Ni2Ge3O8 [C2/m] by HSE06 -> largest spin moment on one atom 1.740 μB
EuPPd (112̄0) surface [#194], film 8.2 angstroms in thickness by HSE06 -> largest spin moment on one atom 6.885 μB
ClErS [#59] by BEEF-vdW -> largest spin moment on one atom 2.720 μB
Cs₂I₆U [#225] by PBEsol+U -> largest spin moment on one atom 2.176 μB
BaAg2VS4 [I222], (010) surface, 3.5 Å film by EV93 -> largest spin moment on one atom 0.992 μB
As₂F₁₂Mn [#2], nanosheet, 2-layer by r2SCAN+rVV10 -> largest spin moment on one atom 4.444 μB
LaMoO₄ (010) surface [#15], film 5.7 angstroms in thickness by PBEsol -> largest spin moment on one atom 0.412 μB
Mn₂O₆SnZn [#146] by r2SCAN -> largest spin moment on one atom 4.075 μB
F₆Ni₂Sr [#12] by HSE06 -> largest spin moment on one atom 1.788 μB, median energy of the optical transitions 17.69 eV
YFeF6, sheet by r2SCAN -> largest spin moment on one atom 4.183 μB
MgMnO₆Sc₂ (112̄0) surface [#148], film 10.5 angstroms in thickness by HSE06 -> largest spin moment on one atom 2.730 μB
Ag₃Hf₂Ni (110) surface [#99], film 4.8 angstroms in thickness by r2SCAN (remark: doubtful: a missing or small moment may come from starting with too little spin, or none) -> largest spin moment on one atom 0.001 μB
monoclinic magnesium tungstate, Br_O defect (next to 1 W), 1/16 substitution by PBEsol (remark: doubtful: differences from other cells or methods may come from unequal k-meshes, smearings or other settings) -> largest spin moment on one atom 0.363 μB
h-yttrium indium oxide, C_O defect (site 3 of 4), 1/18 substitution by r2SCAN (remark: doubtful) -> largest spin moment on one atom 1.192 μB
InGa2Al5P8 [Pm], neutral P vacancy (site 6 of 8), 32-atom cell by r2SCAN+rVV10 -> largest spin moment on one atom 0.097 μB
cobalt tellurite (CoTeO₃) [#62], (001) facet, film 10.5 angstroms in thickness by HISS (remark: not the ground state; doubtful: the result may have an error that comes from the set-up or the analysis) -> largest spin moment on one atom 2.670 μB
PSbSnSr₂ [#2], Cd_Sb defect, 1/6 substitution by r2SCAN (remark: doubtful: the result may have an error that comes from the set-up or the analysis) -> largest spin moment on one atom 0.107 μB
CsS₂Tb [#166] by TASK -> largest spin moment on one atom 5.800 μB
CrF₆FeTl₂ [#139] by MS1 -> largest spin moment on one atom 3.734 μB
Co₂Rb₂RhS₄ [#69] by r2SCAN -> largest spin moment on one atom 1.187 μB
Bi₂FeHfO₆ (010) surface [#14], film 6.0 angstroms in thickness by PBEsol -> largest spin moment on one atom 3.462 μB
AgGdMg (101̄0) surface [#189], film 13.2 angstroms in thickness by PBEsol (remark: not the ground state; doubtful: the result may have an error that comes from the set-up or the analysis) -> largest spin moment on one atom 7.112 μB
BaY2NiO5 [Immm] by r2SCAN+rVV10 (remark: not the ground state) -> largest spin moment on one atom 1.625 μB
Cr₂MnO₈Te [#65] by MS0 (remark: not the ground state) -> largest spin moment on one atom 2.877 μB